Within r²SCAN+rVV10, cubic Au(100) deposited on rhombohedral NaN₃(011̄2) is found to have a shortest film–substrate distance of 2.56 Å and an interface dipole potential of 0.995 eV.

Within r²SCAN+rVV10, Fm-3m Al(111) on I-43d Th3P4(110), fit 3 (remark: this method failed a lab check: work of separation) is found to have a work of separation W_sep of 1.47 J m⁻².

a Ni(001) coating on ZrN(001) (rock salt type) was studied in r²SCAN+rVV10, where its work of separation W_sep equals 3.28 J m⁻², its Wad (capped at 2γ_metal) equals 3.28 J m⁻², its contact angle (CA) equals 82.7 ° and its vertical distance across the interface equals 2.17 Å.

Within r²SCAN+rVV10, trigonal SrMg₂Sb₂(101̄1) deposited on trigonal CaMg₂Bi₂(101̄1) is found to have a work of separation W_sep of 1.06 J m⁻², a shortest film–substrate distance of 2.85 Å and an interface dipole potential of -0.334 eV.

Within r²SCAN+rVV10 with HSE06 band edges, P4/nmm BiOF(001) on Fm-3m MgO(100) is found to have an Ev(BiOF) - Ev(MgO) of -1.07 eV and an Ec(BiOF) - Ec(MgO) of -3.56 eV.

Within r²SCAN+rVV10, R-3m LaCuO2(11-20) on P63/mmc MoTe2(0001), fit 2 is found to have a work of separation W_sep of 0.408 J m⁻², a shortest film–substrate distance of 3.27 Å and an interface dipole potential of -0.502 eV.

Within r²SCAN+rVV10, cubic Si(111) deposited on cubic CaF₂(111), lattice match 3 is found to have a shortest film–substrate distance of 1.77 Å.

Within r²SCAN+rVV10 with HSE06 band edges, Fm-3m Pb(100) on P4/nmm PrOI(001), fit 2 (remark: this method failed a lab check: a barrier's change between two metals on one substrate; 4f levels left out) is found to have a Schottky barrier height for electrons of 1.22 eV and a Schottky barrier height for holes of 3.10 eV.

monolayer MoSe₂ stacked on monolayer SiH was studied in r²SCAN+rVV10, where its binding energy Eb equals 9.86 meV/Å^2, its d_interlayer equals 2.75 Å and its interface dipole energy equals 0.0351 eV.

Within HSE06+SOC, the Cd₀.₆₂₅Zn₀.₃₇₅Se/CdSe heterojunction grown on InP(001) is found to have an Ec(CdSe) - Ec(Zn₀.₃₇₅Cd₀.₆₂₅Se) of -0.249 eV, an Ev(Zn₀.₃₇₅Cd₀.₆₂₅Se) - Ev(CdSe) of -0.0648 eV, a calculated energy gap of Cd0.625Zn0.375Se of 1.62 eV and a calculated energy gap of CdSe of 1.30 eV.

Fm-3m LaTe(100) on Fm-3m CeO2(111) was studied in r²SCAN+rVV10, where its shortest film–substrate distance equals 2.19 Å and its interface dipole potential equals -1.67 eV.

Within r²SCAN+rVV10, Sn(100) on Sn-ended Ti2SnC(0001) (211 MAX structure) is found to have a work of separation W_sep of 1.27 J m⁻², a Wad (capped at 2γ_metal) of 1.19 J m⁻², a contact angle (CA) of 0 ° and a vertical distance across the interface of 2.84 Å.

CaC2S2O6F6 (R-3) was studied in r²SCAN+rVV10, where its bulk modulus K equals 9 GPa.

tetragonal In(001) deposited on tetragonal CdZnTe₂(100) [zincblende (110)] was studied in r²SCAN+rVV10 (remark: this method failed a lab check: work of separation), where its work of separation W_sep equals 0.453 J m⁻².

Within r²SCAN+rVV10, Im-3m Na(111) on P-3m1 HfTe2(0001) is found to have a work of separation W_sep of 0.779 J m⁻², a shortest film–substrate distance of 3.02 Å and a contact potential difference of -2.19 eV.

Within r²SCAN+rVV10, hexagonal Mg(0001) deposited on rhombohedral GaF₃(0001), lattice match 2 is found to have a shortest film–substrate distance of 1.91 Å.

Within r²SCAN+rVV10, cubic Ag(110) deposited on orthorhombic BeSiN₂(010) is found to have a shortest film–substrate distance of 2.36 Å and an interface dipole potential of -0.574 eV.

cubic MgSe₂(100) deposited on cubic Ag₂O(100) was studied in r²SCAN+rVV10, where its work of separation W_sep equals 1.33 J m⁻², its shortest film–substrate distance equals 1.99 Å and its interface dipole potential equals 0.00982 eV.

the Ge₀.₁₅₆₂₅Si₀.₈₄₃₇₅/Ge₀.₈₇₅Si₀.₁₂₅ heterojunction grown on Si(110) was studied in HSE06+SOC, where its Ec(Si₀.₁₂₅Ge₀.₈₇₅) - Ec(Si₀.₈₄₃₇₅Ge₀.₁₅₆₂₅) equals 0.0889 eV, its Ev(Si₀.₈₄₃₇₅Ge₀.₁₅₆₂₅) - Ev(Si₀.₁₂₅Ge₀.₈₇₅) equals -0.754 eV, its calculated energy gap of Ge0.15625Si0.84375 equals 0.993 eV and its calculated energy gap of Ge0.875Si0.125 equals 0.328 eV.

Within r²SCAN+rVV10, monolayer BN stacked on monolayer BiOBr is found to have a binding energy Eb of 13.4 meV/Å^2, a d_interlayer of 3.43 Å and an interface dipole energy of -0.0582 eV.

Within r²SCAN+rVV10, monoclinic SrSiO₃(111̄) deposited on tetragonal Cu₂ZnGeS₄(110) is found to have a work of separation W_sep of 0.941 J m⁻², a shortest film–substrate distance of 1.98 Å and an interface dipole potential of -1.24 eV.

Within r²SCAN+rVV10, monolayer Sb₂Te₂Se stacked on monolayer In2Se3-tet is found to have a binding energy Eb of 13.7 meV/Å^2, a d_interlayer of 3.54 Å and an interface dipole energy of -0.102 eV.

hafnium zirconium nitride (HfZr₂N) (Cmc2₁) was studied in r²SCAN, where its bulk modulus K equals 139 GPa.

tetragonal SrHBr(001) on top of cubic KCl(100) was studied in r²SCAN+rVV10 with HSE06 band edges, where its Ev(SrHBr) - Ev(KCl) equals 1.81 eV and its Ec(SrHBr) - Ec(KCl) equals -0.00726 eV.